Computed values

Task: estimate the transition-state theory on r2SCAN+rVV10 result for an isolated Pt adatom on Al(111) under 1.5% biaxial tensile strain (remark: not checked against measurements; the adatom is metastable, as it's lower once it enters or rearranges the surface; the prefactor is assumed, and may be tenfold off).
Answer: exchange rate per path with a surface atom at 25 °C 5.5e+08 s⁻¹, exchange rate per path with a surface atom at 100 °C 4.5e+09 s⁻¹, exchange rate per path with a surface atom at 250 °C 5.3e+10 s⁻¹ and exchange rate per path with a surface atom at 400 °C 2.2e+11 s⁻¹

Task: estimate the PBEsol result for polar orthorhombic (Pca21) ZrO2 with Al on 12.5% of the cation sites and compensating vacancies on 3.12% of the O sites ((001) film at +2% biaxial strain, one quasi-random Zr28Al4O62 cell, single domain, axis 1 the long one and 3 along the polarization as counted from fluorite) (remark: not checked against measurements; the polar phase is strongly distorted; a more distorted form of the stress-free polar phase is lower).
Answer: second-order elastic constant C44 65 GPa, second-order elastic constant C55 18 GPa and second-order elastic constant C66 53 GPa